First-principles data

We ran HSE06 hybrid DFT on a Va_Pt⁰ center (next to 12 Pt) in cubic Pt₇Ge [Fm3̄m] (32-atom supercell) and found that its density of states within about 0.4 eV of the Fermi level is 0.684 states/eV per atom.
When orthorhombic Cu₆Ni₂Ru₃Co₃ [Amm2] is calculated with N12, the density of states within about 0.4 eV of the Fermi level is 1.044 states/eV per atom, the spin polarisation near the Fermi level is -5.48 % and the largest spin moment on one atom is 1.341 μB.
We ran r2SCAN meta-GGA on a Ni_Fe⁰ center in hexagonal Ni₇Fe₂ [P6̄2m] (27-atom supercell) and found that its density of states within about 0.4 eV of the Fermi level is 0.929 states/eV per atom, its spin polarisation near the Fermi level is -67.72 %, its net spin moment of the cell is 29.91 μB and its largest spin moment on one atom is 3.091 μB.
When monoclinic Rh₂RuFeLa₄Ge₈ [Cm] is calculated with DFT (PBEsol), the density of states within about 0.4 eV of the Fermi level is 0.486 states/eV per atom and the energy of mixing from La2FeRhGe4 and La2RuRhGe4 in the Amm2 structure is -1.772 meV/atom.
When a Va_Co⁰ center (site 1 of 2) in monoclinic Co₂Ru₇Mo [Cm] (30-atom supercell) is calculated with r2SCAN meta-GGA, the density of states within about 0.4 eV of the Fermi level is 1.028 states/eV per atom.
When a Va_Mg⁰ center in cubic GaPdRhMg [F4̄3m] (32-atom supercell) is calculated with HSE06 hybrid DFT, the density of states within about 0.4 eV of the Fermi level is 0.217 states/eV per atom.
When a Ge_C⁰ center (site 1 of 4) in trigonal ordered Ge₁.₇₅Si₀.₂₅C [P3m1] (36-atom supercell) is calculated with HSE06 hybrid DFT, the density of states within about 0.4 eV of the Fermi level is 0.128 states/eV per atom.
When a Va_Ag⁰ center in tetragonal Al₂Ag₂Ba [I4/mmm] (25-atom supercell) is calculated with r2SCAN meta-GGA, the density of states within about 0.4 eV of the Fermi level is 0.517 states/eV per atom.